Computed values

monoclinic ZrO2 (P21/c), Er on Zr's site by r2SCAN (remark: this charge state isn't settled) → net atomic charge of Er from Bader analysis, defect charge state +1 2.19 e
WSi2 (I4/mmm, #139), solute Co atoms, chemical-potential range limited by precipitation of the pure elements or by vacancies forming spontaneously, without other compounds as competing phases by PBEsol on r2SCAN geometries (remark: the same calculation in r2SCAN missed its lab check; may not be converged with the cell's size; the lone guest isn't fully relaxed; this route is in doubt) → activation energy for W-vacancy-mediated diffusion at equilibrium under W-rich conditions, referenced to the most stable site 9.53 eV, equilibrium Ea for Si-vacancy-assisted diffusion from the ground-state site, W-rich 2.09 eV, equilibrium Ea for W-vacancy-assisted diffusion from the ground-state site, Si-rich 8.06 eV, activation energy for Si-vacancy-mediated diffusion at equilibrium under Si-rich conditions, referenced to the most stable site 4.64 eV
silicon (100) surface (2×1) whose dimers each carry one hydrogen atom and one OH group, with all the groups on the same side of the row, C atom (in C4H8O; bonded to H, O and C, and to Si of the surface) of reacted butanal (inserted into a surface Si-Si bond), surface concentration Γ = 0.85 nm⁻² by r2SCAN on r2SCAN+rVV10 geometries (remark: other products may be lower) → ground-state q_Bader(C) -0.15 e, Bader charge of C with the core hole (hole charge included) -0.80 e, Bader electrons gained by the adsorbate upon core-hole creation (overestimates the charge transfer) 0.35
LiF(100), reaction LiCl* → Li vacancy + LiCl(g) at a top Li atom (originally bonded to 5 F), 1.18 nm² cell by RPBE//r2SCAN+rVV10 (remark: not checked against measurements) → desorption energy of the etching product 2.49 eV